gas-phase reaction MnCp(CO)2(PMe3) → MnCp(CO)(PMe3) + CO | a collision-limit estimate on ωB97M(2)//PBE0-D3(BJ) (remark: not checked against measurements; far from the other functionals) | upper-bound log10 k(p→∞) at 200 °C, with k in s⁻¹: -15.6 | upper-bound log10 k(p→∞) at 300 °C, with k in s⁻¹: -9.5 | upper-bound log10 k(p→∞) at 400 °C, with k in s⁻¹: -5.1
gas-phase reaction NbEtCl4 → NbCl4 + Et | a collision-limit estimate on CCSD(T)//PBE0-D3(BJ) (remark: not checked against measurements) | upper-bound log10 k(p→∞) at 200 °C, with k in s⁻¹: 2.0 | upper-bound log10 k(p→∞) at 300 °C, with k in s⁻¹: 5.1 | upper-bound log10 k(p→∞) at 400 °C, with k in s⁻¹: 7.2
gas-phase reaction Si(NCO)(OMe)3 → Si(OMe)3 + NCO | a collision-limit estimate on CCSD(T)//PBE0-D3(BJ) (remark: not checked against measurements) | upper-bound log10 k(p→∞) at 200 °C, with k in s⁻¹: -40.9 | upper-bound log10 k(p→∞) at 300 °C, with k in s⁻¹: -30.5 | upper-bound log10 k(p→∞) at 400 °C, with k in s⁻¹: -23.3
gas-phase reaction [Sc(tBu)3]2 → 2 Sc(tBu)3 | a collision-limit estimate on r²SCAN-D4//PBE0-D3(BJ) (remark: not checked against measurements; the functionals disagree widely; a species has a lower, rearranged form; at the collision or kT/h limit) | upper-bound log10 k(p→∞) at 300 °C, with k in s⁻¹: 13.1 | upper-bound log10 k(p→∞) at 400 °C, with k in s⁻¹: 13.1
gas-phase reaction BMe2(OH) → BMe2 + OH | a collision-limit estimate on ωB97M(2)//PBE0-D3(BJ) (remark: not checked against measurements) | upper-bound log10 k(p→∞) at 200 °C, with k in s⁻¹: -50.5 | upper-bound log10 k(p→∞) at 300 °C, with k in s⁻¹: -38.4 | upper-bound log10 k(p→∞) at 400 °C, with k in s⁻¹: -29.9
gas-phase reaction Cr(CO)5(SMe2) → Cr(CO)4(SMe2) + CO | a collision-limit estimate on ωB97M-V//PBE0-D3(BJ) (remark: not checked against measurements) | upper-bound log10 k(p→∞) at 200 °C, with k in s⁻¹: 2.5 | upper-bound log10 k(p→∞) at 300 °C, with k in s⁻¹: 5.3 | upper-bound log10 k(p→∞) at 400 °C, with k in s⁻¹: 7.2
gas-phase reaction WO2(NMe2)2 → WO2(NMe2) + NMe2 | a collision-limit estimate on PBE0-D3(BJ) (remark: not checked against measurements) | upper-bound log10 k(p→∞) at 200 °C, with k in s⁻¹: -19.4 | upper-bound log10 k(p→∞) at 300 °C, with k in s⁻¹: -12.5 | upper-bound log10 k(p→∞) at 400 °C, with k in s⁻¹: -7.7
gas-phase reaction Zr(OMe)4 → Zr(OMe)3 + OMe | a collision-limit estimate on ωB97M-V//PBE0-D3(BJ) (remark: not checked against measurements) | upper-bound log10 k(p→∞) at 200 °C, with k in s⁻¹: -31.3 | upper-bound log10 k(p→∞) at 300 °C, with k in s⁻¹: -22.3 | upper-bound log10 k(p→∞) at 400 °C, with k in s⁻¹: -15.9
gas-phase reaction AsMe2(SH) → AsMe2 + SH | a collision-limit estimate on CCSD(T)//PBE0-D3(BJ) (remark: not checked against measurements) | upper-bound log10 k(p→∞) at 200 °C, with k in s⁻¹: -11.7 | upper-bound log10 k(p→∞) at 300 °C, with k in s⁻¹: -6.6 | upper-bound log10 k(p→∞) at 400 °C, with k in s⁻¹: -3.1
gas-phase reaction Ir(acac)(C4H6) → Ir(C4H6) + acac, C4H6: butadiene, acac: acetylacetonato | a collision-limit estimate on ωB97M(2)//PBE0-D3(BJ) (remark: not checked against measurements) | upper-bound log10 k(p→∞) at 200 °C, with k in s⁻¹: -36.1 | upper-bound log10 k(p→∞) at 300 °C, with k in s⁻¹: -26.1 | upper-bound log10 k(p→∞) at 400 °C, with k in s⁻¹: -19.0
gas-phase reaction Ge(OtBu)4 → Ge(OtBu)3 + OtBu | a collision-limit estimate on PBE0-D3(BJ) (remark: not checked against measurements) | upper-bound log10 k(p→∞) at 200 °C, with k in s⁻¹: -19.4 | upper-bound log10 k(p→∞) at 300 °C, with k in s⁻¹: -12.3 | upper-bound log10 k(p→∞) at 400 °C, with k in s⁻¹: -7.3
gas-phase reaction BH2Me → BHMe + H | a collision-limit estimate on r²SCAN-D4//PBE0-D3(BJ) (remark: not checked against measurements) | upper-bound log10 k(p→∞) at 200 °C, with k in s⁻¹: -29.1 | upper-bound log10 k(p→∞) at 300 °C, with k in s⁻¹: -21.1 | upper-bound log10 k(p→∞) at 400 °C, with k in s⁻¹: -15.4
gas-phase reaction Hf(MeCp)(NEtMe)3 → Hf(MeCp)(NEtMe)2 + NEtMe | a collision-limit estimate on r²SCAN-D4//PBE0-D3(BJ) (remark: not checked against measurements) | upper-bound log10 k(p→∞) at 200 °C, with k in s⁻¹: -17.3 | upper-bound log10 k(p→∞) at 300 °C, with k in s⁻¹: -10.7 | upper-bound log10 k(p→∞) at 400 °C, with k in s⁻¹: -6.0
gas-phase reaction Ti(MeCp)(OH)3 → Ti(MeCp)(OH)2 + OH | a collision-limit estimate on CCSD(T)//PBE0-D3(BJ) (remark: not checked against measurements) | upper-bound log10 k(p→∞) at 200 °C, with k in s⁻¹: -26.3 | upper-bound log10 k(p→∞) at 300 °C, with k in s⁻¹: -18.6 | upper-bound log10 k(p→∞) at 400 °C, with k in s⁻¹: -13.2
gas-phase reaction [MnBr2]2 → 2 MnBr2 | a collision-limit estimate on PBE0-D3(BJ) (remark: not checked against measurements; a ground state's spin is unsure) | upper-bound log10 k(p→∞) at 200 °C, with k in s⁻¹: 2.4 | upper-bound log10 k(p→∞) at 300 °C, with k in s⁻¹: 5.2 | upper-bound log10 k(p→∞) at 400 °C, with k in s⁻¹: 7.1
gas-phase reaction AsMe2(OiPr) → AsMe2 + OiPr | a collision-limit estimate on r²SCAN-D4//PBE0-D3(BJ) (remark: not checked against measurements) | upper-bound log10 k(p→∞) at 200 °C, with k in s⁻¹: -12.0 | upper-bound log10 k(p→∞) at 300 °C, with k in s⁻¹: -6.6 | upper-bound log10 k(p→∞) at 400 °C, with k in s⁻¹: -2.7
gas-phase reaction ZrCl3(NEtMe) → ZrCl3 + NEtMe | a collision-limit estimate on CCSD(T)//PBE0-D3(BJ) (remark: not checked against measurements) | upper-bound log10 k(p→∞) at 200 °C, with k in s⁻¹: -23.2 | upper-bound log10 k(p→∞) at 300 °C, with k in s⁻¹: -15.8 | upper-bound log10 k(p→∞) at 400 °C, with k in s⁻¹: -10.6
the gas-phase reaction Ni(dmap)2 → Ni(dmap) + dmap, dmap: 1-dimethylamino-2-propoxo | a collision-limit estimate on ωB97M(2)//PBE0-D3(BJ) (remark: not checked against measurements; a ground state's spin is unsure) | upper-bound log10 k(p→∞) at 200 °C, with k in s⁻¹: -29.5 | upper-bound log10 k(p→∞) at 300 °C, with k in s⁻¹: -20.4 | upper-bound log10 k(p→∞) at 400 °C, with k in s⁻¹: -14.1
gas-phase reaction SiH3(OiPr) → SiH2(OiPr) + H | a collision-limit estimate on ωB97M-V//PBE0-D3(BJ) (remark: not checked against measurements) | upper-bound log10 k(p→∞) at 200 °C, with k in s⁻¹: -26.1 | upper-bound log10 k(p→∞) at 300 °C, with k in s⁻¹: -18.6 | upper-bound log10 k(p→∞) at 400 °C, with k in s⁻¹: -13.3
gas-phase reaction GeMe3(tBu) → GeMe3 + tBu | a collision-limit estimate on PBE0-D3(BJ) (remark: not checked against measurements) | upper-bound log10 k(p→∞) at 200 °C, with k in s⁻¹: -10.6 | upper-bound log10 k(p→∞) at 300 °C, with k in s⁻¹: -5.2 | upper-bound log10 k(p→∞) at 400 °C, with k in s⁻¹: -1.4
the gas-phase reaction InH3(PMe3) → InH3 + PMe3 | a collision-limit estimate on ωB97M-V//PBE0-D3(BJ) (remark: not checked against measurements) | upper-bound log10 k(p→∞) at 200 °C, with k in s⁻¹: 7.8 | upper-bound log10 k(p→∞) at 300 °C, with k in s⁻¹: 9.4 | upper-bound log10 k(p→∞) at 400 °C, with k in s⁻¹: 10.5
gas-phase reaction Y(nacnac)3 → Y(nacnac)2 + nacnac, nacnac: N,N'-dimethyl-2,4-pentanediiminato | a collision-limit estimate on PBE0-D3(BJ) (remark: not checked against measurements; the functionals disagree widely) | upper-bound log10 k(p→∞) at 200 °C, with k in s⁻¹: -25.5 | upper-bound log10 k(p→∞) at 300 °C, with k in s⁻¹: -17.3 | upper-bound log10 k(p→∞) at 400 °C, with k in s⁻¹: -11.5
gas-phase reaction GaHBr2 → GaHBr + Br | a collision-limit estimate on PBE0-D3(BJ) (remark: not checked against measurements) | upper-bound log10 k(p→∞) at 200 °C, with k in s⁻¹: -22.7 | upper-bound log10 k(p→∞) at 300 °C, with k in s⁻¹: -15.8 | upper-bound log10 k(p→∞) at 400 °C, with k in s⁻¹: -11.0
gas-phase reaction Zr(iPr)(OMe)3 → Zr(OMe)3 + iPr | a collision-limit estimate on ωB97M-V//PBE0-D3(BJ) (remark: not checked against measurements) | upper-bound log10 k(p→∞) at 200 °C, with k in s⁻¹: -8.5 | upper-bound log10 k(p→∞) at 300 °C, with k in s⁻¹: -3.5 | upper-bound log10 k(p→∞) at 400 °C, with k in s⁻¹: 0.0
gas-phase reaction GaCl2(OSiH3) → GaCl2 + OSiH3 | a collision-limit estimate on ωB97M(2)//PBE0-D3(BJ) (remark: not checked against measurements) | upper-bound log10 k(p→∞) at 200 °C, with k in s⁻¹: -29.6 | upper-bound log10 k(p→∞) at 300 °C, with k in s⁻¹: -21.2 | upper-bound log10 k(p→∞) at 400 °C, with k in s⁻¹: -15.3
gas-phase reaction AlEt → Al + Et | a collision-limit estimate on ωB97M-V//PBE0-D3(BJ) (remark: not checked against measurements) | upper-bound log10 k(p→∞) at 200 °C, with k in s⁻¹: -13.8 | upper-bound log10 k(p→∞) at 300 °C, with k in s⁻¹: -8.5 | upper-bound log10 k(p→∞) at 400 °C, with k in s⁻¹: -4.7
the gas-phase reaction TaCl4(dmp) → TaCl4 + dmp, dmp: 3-dimethylaminopropyl | a collision-limit estimate on ωB97M-V//PBE0-D3(BJ) (remark: not checked against measurements) | upper-bound log10 k(p→∞) at 200 °C, with k in s⁻¹: -11.4 | upper-bound log10 k(p→∞) at 300 °C, with k in s⁻¹: -5.7 | upper-bound log10 k(p→∞) at 400 °C, with k in s⁻¹: -1.6
gas-phase reaction [Mo(OEt)4]2 → 2 Mo(OEt)4 | a collision-limit estimate on r²SCAN-D4//PBE0-D3(BJ) (remark: not checked against measurements; a ground state's spin is unsure) | upper-bound log10 k(p→∞) at 200 °C, with k in s⁻¹: 1.5 | upper-bound log10 k(p→∞) at 300 °C, with k in s⁻¹: 5.0 | upper-bound log10 k(p→∞) at 400 °C, with k in s⁻¹: 7.5
the gas-phase reaction NbF5(NHMe2) → NbF5 + HNMe2 | a collision-limit estimate on r²SCAN-D4//PBE0-D3(BJ) (remark: not checked against measurements) | upper-bound log10 k(p→∞) at 200 °C, with k in s⁻¹: 4.2 | upper-bound log10 k(p→∞) at 300 °C, with k in s⁻¹: 6.6 | upper-bound log10 k(p→∞) at 400 °C, with k in s⁻¹: 8.3
the gas-phase reaction GaCl2(hmds) → GaCl2 + hmds, hmds: bis(trimethylsilyl)amido | a collision-limit estimate on ωB97M(2)//PBE0-D3(BJ) (remark: not checked against measurements) | upper-bound log10 k(p→∞) at 200 °C, with k in s⁻¹: -22.8 | upper-bound log10 k(p→∞) at 300 °C, with k in s⁻¹: -15.2 | upper-bound log10 k(p→∞) at 400 °C, with k in s⁻¹: -9.9
gas-phase reaction [Zn(SiH3)2]2 → 2 Zn(SiH3)2 | a collision-limit estimate on ωB97M-V//PBE0-D3(BJ) (remark: not checked against measurements; at the collision or kT/h limit) | upper-bound log10 k(p→∞) at 200 °C, with k in s⁻¹: 13.0 | upper-bound log10 k(p→∞) at 300 °C, with k in s⁻¹: 13.1 | upper-bound log10 k(p→∞) at 400 °C, with k in s⁻¹: 13.1
gas-phase reaction WOCl4(SMe2) → WOCl4 + Me2S | a collision-limit estimate on CCSD(T)//PBE0-D3(BJ) (remark: not checked against measurements) | upper-bound log10 k(p→∞) at 200 °C, with k in s⁻¹: 10.1 | upper-bound log10 k(p→∞) at 300 °C, with k in s⁻¹: 11.5 | upper-bound log10 k(p→∞) at 400 °C, with k in s⁻¹: 12.5